Formula & Symmetry & Method & Result \\
\hline
YVSe$_4$ & P-1, No. 2 & HSE & calculated band gap of the monolayer 1.86 eV \\
Ba$_6$RhIn & C2/m, No. 12 & r2SCAN+rVV10 & calculated band gap of the monolayer 0.00 eV \\
BiSbF$_8$ & P2$_1$/m, No. 11 & r2SCAN+rVV10 & calculated band gap of the monolayer 4.68 eV; calculated minimum vertical band gap of the free-standing layer 4.75 eV; calculated single-layer band gap including spin-orbit interaction 4.38 eV \\
GeSe & P6$_3$mc, No. 186 & HSE & calculated band gap of the monolayer 3.03 eV \\
YAsSe4 & P-1 & HSE & calculated band gap of the monolayer 1.78 eV \\
VF$_4$ & P2$_1$/c, No. 14 & HSE & calculated band gap of the monolayer 4.11 eV \\
Sr$_2$IrCu & R3m, No. 160 & r2SCAN+rVV10 & calculated band gap of the monolayer 0.00 eV \\
Tl2InAlS4 & Pmn21 & HSE & calculated band gap of the monolayer 2.86 eV \\
CoSb$_2$O$_3$Cl$_2$ & P-1, No. 2 & HSE & calculated band gap of the monolayer 3.92 eV \\
Sn$_2$TeSe$_3$ & Pm, No. 6 & HSE & calculated band gap of the monolayer 0.56 eV \\
NaH$_2$PO$_2$ & C2/m, No. 12 & HSE & calculated band gap of the monolayer 6.59 eV \\
LaBr2 & P63/mmc & HSE & calculated band gap of the monolayer 1.19 eV \\